Simulation summary

TcNi2B2 in Imm2
functional: r²SCAN
net spin moment: 0.00 μB per atom